Q: What does DFT (r2SCAN) give for the (0001) surface of GaAl3O6 [R-3] (remark: with the H2O split)?
A: The E_ads(H2O) on a metal or metalloid ion is -1.60 eV and the adsorption energy difference (H2O minus NH3) at a metal or metalloid cation site is 0.08 eV.

Q: What does r2SCAN+rVV10 give for tetragonal CsNi25Sn5Te10 [P4/mmm, tetragonal]?
A: The density is 8.07 g/cm³, the energy above the lowest-energy combination of other phases is 11 meV per atom, the cohesive energy is 4.29 eV per atom and the total DOS at the Fermi energy is 0.50 per eV per atom.

Q: What does DFT (r2SCAN) give for the (11-1) surface of Er2Pt9Ga3 [C2/c]?
A: The specific surface energy is 1.66 J/m2.

Task: estimate the r2SCAN+rVV10 result for 4Hb-TaS2.
Answer: ΔE_f -1.21 eV per atom
Measurements on TaS2 (phase not stated) find a formation enthalpy of -354 kJ/mol (298.15 K).

Q: What does r2SCAN+rVV10 give for Sr2YN2 [R-3m]?
A: The magnetic moment is 0.00 Bohr magnetons per atom.

Q: What does r2SCAN+rVV10 give for tetragonal Cu2MgGeTe4 [I-42m, tetragonal]?
A: The average volume per atom is 28.0 A^3/atom.

Q: What does DFT (r2SCAN) give for trigonal Cs3Pa3As2P4 [P-3m1, trigonal]?
A: The average volume per atom is 31.8 A^3/atom.

Q: What does DFT (r2SCAN) give for orthorhombic Ca4SnO2 [Pnma, orthorhombic]?
A: The K_0 is 41 GPa.

Q: What does DFT (r2SCAN) give for the (11-23) surface of BaPtO3 [P63/mmc] (remark: perhaps lowered by a distortion)?
A: The specific surface energy is 0.96 J/m2.

Q: What does DFT (r2SCAN) give for triclinic NaGe28MoTe6Se24 [P1, triclinic]?
A: The K_0 is 24 GPa.

Q: What does DFT (r2SCAN) give for tetragonal MnGaN2 [P-4m2, tetragonal]?
A: The K_0 is 178 GPa.

Q: What does r2SCAN, without spin-orbit coupling, over all directions give for triclinic Cu3GaAl8O15 [P1, triclinic]?
A: The electron band mass is 0.63 m₀.

Q: What does DFT (r2SCAN) give for triclinic BeGa23Nb5PO48 [P1, triclinic] (remark: the magnetic order is undecided)?
A: The site magnetic moment (max.) is 0.41 μ_B.

Task: estimate the DFT (r2SCAN) result for rhombohedral MgO [R-3m, rhombohedral].
Answer: ΔE_f -2.93 eV per atom
In the lab, MgO (Fm-3m) shows a formation enthalpy of -601 kJ/mol (298 K).

Task: estimate the r2SCAN+rVV10 result for tetragonal Na2CdGeS4 [I-4, tetragonal].
Answer: ΔE_f -0.93 eV per atom

Q: What does DD-r2SCANH with spin-orbit coupling give for triclinic Tl4HfS4 [P-1, triclinic]?
A: The DD-r2SCANH minimum direct gap minus fundamental gap is 0.08 eV.

Q: What does HSE06+D3 give for WMo2S14 [P312]?
A: The average volume per atom is 22.9 A^3/atom.

Task: estimate the DFT (r2SCAN) result for tetragonal Ag2GaBO4 [I-4, tetragonal].
Answer: average volume per atom 11.2 A^3/atom

Q: What does DFT (r2SCAN) give for tetragonal AuInSe2 [I-42m, tetragonal] (temperature: 300, carriers: electrons, doping: 19)?
A: The AMSET electron mobility along the second-best axis at room temperature is 40 cm2/V·s, the ratio of POP to total scattering rate for electrons in the pristine crystal at room temperature is 96 %, the intrinsic electron–polar-phonon scattering rate at room temperature is 86.7 per ps, the μ_e (n = 10¹⁹ cm⁻³, 300 K, AMSET) is 69 cm2/V·s, the electrical conductivity σ calculated with AMSET for 10¹⁹ cm⁻³ electron doping at room temperature is 110 S/cm and the AMSET power factor at room temperature and optimal electron doping along the most favourable axis is 5.6 μW/(cm K²).

Task: estimate the hybrid DFT (HSE06) result for trigonal Sc2WO6 [P-31m, trigonal].
Answer: computed minimum direct band gap 3.82 eV and computed band gap including spin-orbit coupling 3.79 eV

Task: estimate the DFT (r2SCAN) result for triclinic Co2V2O7 [P-1, triclinic].
Answer: density 4.13 g/cm³, energy above the lowest-energy combination of other phases 22 meV per atom and cohesive energy 5.57 eV per atom

Q: What does DFT (r2SCAN) give for triclinic Mn3V3O8 [P-1, triclinic]?
A: The magnetic moment is 0.29 Bohr magnetons per atom.

Q: What does DFT (r2SCAN) give for a (210) slab of cubic FeCoP [F-43m, cubic]?
A: The workfunction is 4.48 eV.

Q: What does DFT (r2SCAN) give for tetragonal TaNi [P4/nmm, tetragonal]?
A: The signed spin polarisation of the current (majority +, minority −) is 0.00 %, the minimum plasma frequency over all directions is 3.88 eV, the intraband plasma frequency maximised over crystal directions is 5.27 eV, the bulk resistivity times mean free path, ρ_0λ is 10.7 10⁻¹⁶ Ω m², the ρ_0λ along the optimal transport axis is 9.2 10⁻¹⁶ Ω m² and the resistivity scaling figure of merit ρ_0 × λ (worst axis) is 15.8 10⁻¹⁶ Ω m².